DFT results

| crystal | symmetry | functional | density ρ [g/cc] | energy above the convex hull of competing phases [meV per atom] | cohesive energy [eV per atom] |
|---|---|---|---|---|---|
| RbBaLuF6 | P312 | r2SCAN | 4.59 | 111 | 5.30 |